Calculated properties

compound	space group	case	method	result
AgAs2	No. 14	-	r2SCAN-L	calculated widest gap near the Fermi level 0.476 eV; calculated gap between filled and empty levels 0.476 eV
BaMnCoP2	I-4m2	(100) surface, 7.6 Å film	PBEsol	density of states within about 0.2 eV of the Fermi level 0.653 states/eV per atom; spin polarisation near the Fermi level -40.35 %; largest spin moment on one atom 2.732 μB
AlPd2Zr3	No. 123	Ta dopant on a Zr site (TaZr) (next to 4 Al, 4 Pd and 4 Zr), 1 of 12 replaced	LDA	density of states within about 0.4 eV of the Fermi level 0.891 states/eV per atom
SnNi2Sb	-	film with its surfaces parallel to the (010) planes, roughly 10 angstroms thick, using the ordered phase's crystallographic axes, outermost tin atoms replaced by gold	HSE06	work function 4.80 eV
AgIn3As2S2	P-4m2	neutral S vacancy, 32-atom cell, from the pure elements	PET-OMat-S (machine-learned potential)	formation energy 2.08 eV
MnP-type RhSb	-	-	PET-OMAD-S (machine-learned potential)	formation energy -0.50 eV per atom
In2BiSbTe6	-	neutral In on the Te site (InTe) (site 4 of 6) in a sheet, periodic cell with 20 atoms	r2SCAN	height between the outermost atoms 7.426 Å; mean outward shift of the defect site's first shell of neighbours 0.019 Å; largest shift of a host atom 0.538 Å
NiMg2O3(11-20) surface	No. 164	film thickness 7.5 Å	PBEsol+DMFT	largest lasting moment of a d shell in the paramagnet 1.903 μB; largest instantaneous moment of a d shell 1.930 μB